Computed values

crystal & space group & case & functional & remark & result \\
\hline
amorphous Ga-Zn oxide (Ga:Zn = 1:1) & - & O atom (bonded to 4 Zn; 3.93 Å from the defect) at an O vacancy holding two H (charge +2; as one H on metal and a hydroxyl; the missing O was bonded to 2 Ga and 1 Zn; nearest metals Ga at 1.7 Å, Ga at 2.1 Å, Zn at 2.2 Å, Zn at 3.3 Å and Zn at 3.5 Å) & DFT (r2SCAN) & not checked against measurements; a learned potential made the glass; without the cell's charged background, about 0.2 eV higher per unit of positive charge; with the core hole its sign may differ & O 1s XPS binding energy shift (initial-state approximation) referenced to the mean of all O sites in the defect-free film 0.18 eV; initial-state ΔBE(O 1s) vs. the same atom without the defect -0.02 eV \\
reaction Ru(C6H6)(chd)* → Ru(cyclo[CCHCHCHCHCH])(chd)* + H* on Ru(0001) precovered with 1.3 chd per nm² & - & 1.59 nm² cell, chd: 1,3-cyclohexadiene & rev-vdW-DF2 & this method missed its lab check on clean surfaces' barriers; the search may have missed a lower arrangement of the layer & reaction barrier measured from the adsorbed reactant 0.62 eV; coverage-induced shift of the transition-state energy from its clean-surface value, both relative to the gas phase 0.46 eV \\
glassy InGaZnO₄ & - & Zn atom (bonded to 4 O; 3.60 Å from the defect) at an O vacancy (charge 0; the missing O was bonded to 2 In and 2 Zn; nearest metals In at 1.7 Å, Zn at 1.8 Å, In at 2.4 Å, Ga at 3.0 Å and Zn at 3.5 Å) & DFT (r2SCAN) & such values missed their lab check; a learned potential made the glass; includes a lasting rearrangement of the glass & C_Q (e²qQ/h) of ⁶⁷Zn 11.4 MHz; asymmetry parameter of the nuclear quadrupole interaction 0.81 \\
fourth transition state in the aqueous cleavage of the B-O bond of B(OH)2-OB(OH)2 (a cluster model of B2O3) by water & - & 3 further explicit waters, in pure water, associative path; at this point: B-O breaks & B3LYP-D4/C-PCM & - & internuclear distance of the scissile B–O bond to the leaving group 1.754 Å; magnitude of the imaginary vibrational frequency 67 cm^-1 \\
Cu & Fm-3m & free-standing 0.88 nm thick (110) film, 7 atomic layers, 300 K, current along [1-10] & RPBE on rescaled r2SCAN geometries & not checked against measurements & Sharvin conductance per unit width 13.5 G₀/nm; area-specific ballistic conductance G_bal/A 1.15 ×10¹⁵ S/m²; area-normalized ballistic conductance relative to bulk 1.03; conductivity normalised by its bulk value at the same constant τ 1.00 \\
Cu self-diffusion along the coincidence interface of Cu(111) with Ti(0001) & - & heterointerface cell of 4:3 surface cells at 30°, Ti lattice strained to fit by -0.6% and -0.6% & RPBE & the same calculation in r2SCAN missed its lab check; an idealized interface; metastable, as the host can rebuild around the defect & sum of migration energy along [1̄01] and any defect formation energy 1.18 eV; sum of migration energy along [12̄1] and any defect formation energy 1.18 eV \\
intact Al–O bond near the amorphous Al₂O₃/amorphous In₃GaZn₂O₈ interface & - & 0.0 Å into the amorphous Al2O3 from interface 1, total charge 0, reaction: among the atoms of Al-O + HF, a step that breaks Zn-O, Zn-O, O-H, O-Al and Al-O and forms Ga-O, Zn-O, Zn-O, Zn-O, O-H and Al-O & HISS & one path at one site in one model; may include a change elsewhere in the stack; not checked against measurements & EFS − EIS -0.20 eV \\
Ir(111) with one fcc-bound O atom per four top-layer Ir atoms (2×2 periodicity) & - & O atom (bonded to Ru, and to Ir of the surface; one of 3 alike) of intact adsorbed RuO4, coverage 0.98 × 10¹⁴ cm⁻² & r2SCAN on r2SCAN+rVV10 geometries & a bond of the surface opens & ground-state QTAIM charge of O -0.75 e; net Bader charge of the core-ionized oxygen atom, core-hole charge included -0.58 e; extra electrons in the adsorbate's Bader volumes with the core hole relative to the ground state (overestimate of charge transfer) 0.87; range of initial-state O 1s core-level shifts among like atoms (max − min) 0.10 eV \\
TaI₅ on Si-terminated TaSi₂(101̄2) & - & - & optB88-vdW//rev-vdW-DF2 & the same calculation in rev-vdW-DF2 missed its lab check; some starts fell apart, so it may be short-lived & binding energy to the surface (negative if bound) -2.61 eV; formation energy (reference species: Ta(s), HI(g), H₂(g)) -6.31 eV \\
amorphous Al₂O₃ surface with an OH density of 7.2 nm⁻² & - & reaction O-[C3H9Si]* + MoO2Cl2 → O-MoOCl2(O[C3H9Si])* at a full inhibitor layer of chlorotrimethylsilane (bound by SiMe3Cl + H* → SiC3H9* + HCl; 2.7 per nm²), 1.11 nm² supercell & optB88-vdW//r2SCAN+rVV10 & not checked against measurements; one patch of a glass that a learned potential made; the slab has a lower form & apparent barrier (transition state vs. separated reactants) 0.76 eV; ΔE‡ (from the adsorbed state) 1.46 eV; energy of the adsorbed products relative to the separated reactants -0.50 eV \\
MoO₂Br(ads) → MoOBr(ads) + O(ads) on the Mo(321) surface & - & - & harmonic transition-state theory on r2SCAN+rVV10//rev-vdW-DF2 & the same calculation in rev-vdW-DF2 missed its lab check on barriers; no saddle was found on the path & log10 k_fwd (s⁻¹) at 200 °C 7.6; log10 k_fwd (s⁻¹) at 300 °C 8.7; log10 k_fwd (s⁻¹) at 400 °C 9.4; log10 kb (s⁻¹ per site, unit coverages) at 300 °C 4.2 \\
Ni/Si-terminated NiSi(111) with adsorbed CH₃Cl & - & - & rev-vdW-DF2 & this method missed its lab check & binding energy to the surface (negative if bound) -0.39 eV; ΔEf (vs. CH₄(g), HCl(g), H₂(g)) 0.45 eV \\